Computed values

With r2SCAN, we obtain for an O atom (bonded to 1 Ga and 2 Zn; 3.33 Å from the defect) at interstitial H (charge -1; as a hydroxyl; nearest metals Ga at 2.4 Å, Zn at 2.5 Å, Ga at 2.7 Å, Zn at 2.8 Å and Ga at 2.9 Å) in amorphous Ga-Zn oxide (Ga:Zn = 2:1) (remark: not checked against measurements; a learned potential made the glass; metals trap two of the electrons; includes a lasting rearrangement of the glass; without the cell's charged background, about 0.2 eV higher per unit of positive charge; with the core hole its sign may differ) an initial-state O 1s binding-energy shift (relative to its element's mean in the defect-free film) of -0.56 eV and an initial-state O 1s binding-energy shift (relative to the same atom without the defect) of -0.45 eV.
With optB88-vdW//rev-vdW-DF2, we obtain for the reaction Al(CH3CH(CH2)CH3)2(acac)* → Al(CH3CH(CH2)CH3)(acac)* + CH3CH(CH2)CH3* on Al-terminated NiAl(100) (acac: acetylacetonate) (remark: this method puts whole depositions too far uphill) a reaction energy (each species adsorbed separately) of -0.73 eV.
Calculations on PF3/RhSi(011) (MnP-type, b < a < c setting, Si-terminated) with 12.6 Si/nm² preadsorbed (supercell area of 1.58 nm²) with rev-vdW-DF2 (remark: the search may have missed a lower arrangement of the layer) yield a shortest bond from adsorbate P to surface Si of 2.57 Å and a longest F-P bond length within the adsorbate of 1.61 Å.
Calculations on Cr substituting for Al at the Σ3 (111)[1-10] symmetric tilt grain boundary in RhAl with the CsCl structure (substituted for the most compressed Al atom, one solute atom per 0.61 nm² of grain boundary) with r2SCAN (remark: not checked against measurements) yield a segregation energy from a substitutional site in bulk RhAl (negative if bound) of 0.03 eV.
Calculations on H* on Si-terminated PtSi(011) (b < a < c) pre-covered with 5.1 F nm⁻² (supercell area of 1.58 nm²) with rev-vdW-DF2 (remark: this method missed its lab check on clean surfaces) yield a formation energy (against H2(g)) of 0.08 eV and a change in adsorption energy from the clean surface (positive if weaker) of 0.72 eV.
Calculations on gaseous GaOBr (name: bromooxogallium) with G0W0@ωB97X-D3(BJ)//ωB97X-D3(BJ) (remark: not checked against measurements) yield a binding energy of occupied level 8 (counted from the highest, with levels of like energy grouped) of 29.2 eV.
Calculations on gaseous SiCl3(hfac) (name: trichloro(hexafluoroacetylacetonato)silane) with ωB97X-D3(BJ) yield a Hirshfeld charge on the Si atom of 0.41 e, a least positive Hirshfeld charge on one Cl atom of -0.09 e, a most positive Hirshfeld charge on one Cl atom of -0.07 e and a Hirshfeld charge on the hexafluoroacetylacetonato ligand of -0.17 e.
Calculations on Sn at the coincidence interface of Cu(111) with two sheets of 2H-MoS2 (interfacial solute density of one atom per 1.04 nm², 19:12 surface cells in coincidence at 6.6°, MoS2 side strained by -0.2% and -0.2%) with r2SCAN+rVV10 (remark: the same calculation in r2SCAN missed its lab check; an idealized interface, with no sites tried inside the MoS2) yield a Rice-Wang change in the work of separation per solute atom (negative if embrittling) (solute on the Cu fracture surface) of -1.61 eV and a change in the work of separation per area (solute on the Cu fracture surface) of -0.25 J/m².
Calculations on a Zn atom (bonded to 3 O and 1 H; to 5 O without the defect; 1.74 Å from the defect) at an O vacancy with one H 3.5 Å away (charge -1; as H on metal; the missing O was bonded to 1 In and 3 Zn; the metals nearest to the vacant site are Zn at 1.5 Å, Zn at 2.0 Å, Zn at 2.1 Å, In at 2.1 Å and In at 3.5 Å) in amorphous In-Zn oxide (In:Zn = 1:3) with r2SCAN (remark: such values missed their lab check; a learned potential made the glass; it may ionize in a larger cell; metals trap two of the electrons, and in HSE06 such forms are almost never as stable as charge +1) yield a quadrupole coupling C_Q of ⁶⁷Zn of -15.5 MHz and a field-gradient asymmetry η of 0.88.
Calculations on the O atom (of those within 4 Å) whose 1s level changes most at an O vacancy (charge +2) in amorphous Ga-Zn oxide (Ga:Zn = 1:2) with HSE06 ΔSCF on r2SCAN geometries (remark: not checked against measurements; a learned potential made the glass; most sites include a lasting rearrangement of the glass) yield a scatter (1σ) of the core-level O 1s binding-energy shift (over 31 sites) of 0.56 eV.
Calculations on SiH3SiH2SiH2 adsorbed on Si-terminated NbSi2(10-12) precovered with 5.2 I per nm² (supercell area of 1.53 nm²) with rev-vdW-DF2 (remark: this method missed its lab check on clean surfaces; the layer rearranges into a higher form than its reference, and a lower one may exist) yield a formation energy (against SiH4(g) and H2(g)) of -0.77 eV.
Calculations on a silicon–carbon defect pair (SiAl–CO) in alpha-alumina (R-3c) (charge +2, spin 1/2, about C1 symmetry, nucleus: O with 4 Al at 1.83 to 1.99 Å, 2.51 Å from the atom with the most spin) with HSE06 yield an isotropic ¹⁷O hyperfine coupling a of -18.5 MHz, an axial ¹⁷O hyperfine coupling b (A∥ = a + 2b) of -9.20 MHz, a quadrupole coupling eQVzz/h of ¹⁷O of 2.51 MHz, a field-gradient asymmetry η of 0.27, a net spin on the atom (in its Voronoi cell) of 0.053 electrons and a net s spin on the atom (in its PAW sphere) of 0.002 electrons.
Calculations on the aqueous cleavage of the B-O bond of B(OH)2-OSi(OH)3 (a cluster model of borosilicate glass) by F⁻ (no further explicit waters, etchant at 1 mol/L, associative path) with ωB97M-V/C-PCM//B3LYP-D4 (remark: this method missed its lab check; with so few waters the separated reactants lie too high, so the etchant seems too reactive) yield a Gibbs energy of the reactant complex relative to the separated reactants (25 °C) of -61.4 kJ/mol, a Gibbs energy of the first transition state relative to the separated reactants (B-F forms, 25 °C) of -23.7 kJ/mol, a Gibbs energy of the intermediate relative to the separated reactants (adduct, 25 °C) of -63.9 kJ/mol, a Gibbs energy of the second transition state relative to the separated reactants (B-O breaks, 25 °C) of 28.0 kJ/mol and a Gibbs energy of the product complex relative to the separated reactants (25 °C) of -24.7 kJ/mol.
Calculations on the V_O+H complex in a-GaSnO with Ga:Sn = 1:1 (site mean, E_F set to the CBM, μ values = ½E(O2) and ½E(H2)) with HISS (remark: a learned potential made the glass; not checked against measurements) yield a formation energy (charge +1) of 3.89 eV.
Calculations on the gas-phase protolysis Rh(Me-amd)(CO)2 + HI → RhI(CO)2 + HMe-amd (HMe-amd: N,N'-dimethylacetamidine, Me-amd: N,N'-dimethylacetamidinate) with ωB97M-V//ωB97X-D3(BJ) (remark: this method missed its lab check on transition metals' reaction enthalpies) yield a Gibbs energy of reaction at 100 °C and 1 bar of -2.4 kJ/mol, a Gibbs energy of reaction at 200 °C and 1 bar of -7.9 kJ/mol, a Gibbs energy of reaction at 300 °C and 1 bar of -13.5 kJ/mol and a Gibbs energy of reaction at 400 °C and 1 bar of -19.0 kJ/mol.
Calculations on CHCHCCHCCH adsorbed on Rh(100) with rev-vdW-DF2 yield a net Bader charge on the adsorbate of -0.77 e, a work function change on adsorption (one adsorbate per 1.16 nm²) of -0.57 eV and a highest harmonic wavenumber of the adsorbate of 2975 cm-1.
With rev-vdW-DF2, we obtain for the reaction Zr(CH3)2(Cp)* → Zr(CH3)2* + (Cp)* on Si-terminated ZrSi2(021) (axes c < a < b) (remark: this method missed its lab check; only an estimate, as no saddle converged) an activation barrier from the adsorbed reactant of 1.96 eV.
With HSE06 on r2SCAN geometries, we obtain for an O atom (bonded to 1 Ga and 3 Zn at 1.92 to 2.26 Å) in amorphous Ga-Zn oxide (Ga:Zn = 1:5) (defect-free, quenched sample 6) (remark: such values missed their lab check; a learned potential made the glass) a quadrupole coupling C_Q of ¹⁷O of 5.91 MHz.
Calculations on a slab model of the antipolar orthorhombic Pbca Hf0.5Zr0.5O2 (001) surface (free-standing, 6 cation layers) ((hkl) relative to a 10.0 Å × 5.2 Å × 5.1 Å cell, planes alternately Hf and Zr, adsorbate-free, 2 Gd on Hf sites with 1 V_O per 53 Å² cell, dopants in the first cation layer) with r2SCAN on r2SCAN+rVV10 geometries (remark: the same calculation in r2SCAN+rVV10 missed its lab check; includes a lasting rearrangement of the host; the doped film is only metastable with the dopants in the middle; includes a rearrangement of a face with the dopants in the middle) yield a segregation energy from the film's middle (negative if favorable) of -0.680 eV per Gd.
With r2SCAN+rVV10, we obtain for MoCl5 adsorbed on fluorinated wurtzite ZnO(10-10), with 11.9 F per nm² (coverage 0.75 per nm², intact) (remark: not checked against measurements; partly dissociated, with a bond stretched by over 18%; the surface is metastable, as it has a lower form; at best metastable, as a reacted form is lower in r2SCAN+rVV10; a bond of the surface opens) an adsorption energy (negative if bound) of -2.27 eV.
Calculations on Ru substituting for Al at the coincidence interface of Al3Sc(111) with two sheets of graphene (interfacial area of 0.87 nm² per solute, 3:16 surface-cell matching, rotated 30°, strains of 1.8% and 1.8% applied to the graphene) with r2SCAN+rVV10 (remark: not checked against measurements; an idealized interface, with no sites tried inside the graphene; a lower, rearranged form isn't counted) yield a segregation energy from a substitutional site in bulk Al3Sc (negative if bound) (most stable site) of 0.41 eV.
Calculations on aqueous-phase scission of the indium–phosphorus bond in In(OH)2(H2O)-PH2 (a molecular model for InP) by the OH⁻ ion (3 extra explicit H2O, [etchant] = 1 M, hydrolysis pathway) with ωB97M-V/SMD//B3LYP-D4 (remark: this method missed its lab check; the change with temperature is unreliable; the metal has fewer neighbors than in many solids, so may react far more easily than its film; the metal may hold too few waters; ωB97M-V's barriers on metals are below measured ones) yield a Gibbs energy barrier at 80 °C (largest rise from the reactants or any minimum reached first) of 103.8 kJ/mol and a log10 of the Eyring rate per bond in s⁻¹ (80 °C, 1 mol/L of etchant) of -2.5.
Calculations on the ligand transfer F* + HCl → Cl* + HF, which hands Cl to the added Zn atom (originally bonded to 5 F) on ZnF2(110) with a single ZnF2 unit added (1.65 nm² supercell) with RPBE//r2SCAN+rVV10 (remark: r2SCAN+rVV10 missed its lab check on barriers; a more strongly bound state lies off this path; the product has a lower form) yield an overall barrier (largest rise from any state to a later one, desorption included) of 0.16 eV.
Calculations on tmm adsorbed on Al-terminated Ni2Al3(10-11) (tmm: trimethylenemethane) with rev-vdW-DF2 yield a shortest bond from adsorbate C to surface Al of 2.13 Å and a longest C-C bond length within the adsorbate of 1.45 Å.